DFT results

At the HSE06 on r2SCAN geometries level, Cu interstitial at the Se-core 30° Shockley partial dislocation in ZnSe in F-43m, cubic (Burgers vector 1/6⟨112⟩, line direction ⟨110⟩, glide plane (111), lowest-energy core found, one defect per 16.0 Å of line) (remark: the same calculation in r2SCAN missed its lab check in Si; includes the potential of a charged line, which depends on the cell) shows a segregation energy to the dislocation for charge state +1, sign chosen so that positive means attraction of 1.53 eV.
According to r2SCAN ΔSCF on r2SCAN+rVV10 geometries, an O atom (in C2H7OSn; bonded to H and Sn, and to Zn of the surface; donating an H bond to O) of the adsorbed product of the step O-SnMe3* + H2O → O-SnMe2(OH)* + CH4 (earlier: SnMe4 binds at O-H and loses Me as CH4) on hydroxylated wurtzite ZnO(0001) (5.6 bridging OH/nm²) (coverage 0.92 × 10¹⁴ cm⁻²) (remark: not checked against measurements; the slab has an unscreened polarization field; the product may have lower forms) has an O 1s CLS relative to O coordinated to 2 H in an isolated H2O molecule of -5.44 eV, an initial-state term of ΔE_B(O 1s) relative to O attached to 2 H in H2O gas of -1.63 eV and an O 1s final-state shift (screening part only) vs. O bonded to 2 H in H2O(g) of -3.81 eV.
At the PBEsol level, the band of the bend of SiH bonded to three Si (2 modes per cell) at the reacting site before the step Si-H* + SiMe3(NMe2) → Si-SiMe3* + HNMe2 on H-passivated Si(100)-2×1 surface made up of H–Si–Si–H dimers (1.2 nm² supercell) (remark: not checked against measurements) shows an infrared intensity I_⊥ (per cell, field perpendicular to the surface plane) of 0.1 km/mol.
According to HSE06 at r2SCAN's lattice, a defect pair of a S-for-C substitution and a Mg-for-Si substitution in 4H-SiC (4H polytype, charge 0, C3v symmetry, local vibrational mode: the 2nd highest of 3, mostly of atoms other than the defect's Mg, 2-fold degenerate, in a phonon gap) (remark: its lab check passed, but had no case like this) has a wave number within the harmonic approximation of 718 cm^-1.